| Crystal | Space group | Functional | Remark | Highest zone-center phonon [cm-1] |
|---|---|---|---|---|
| Y2CO | R-3m | PBEsol | without LO-TO splitting | 563 |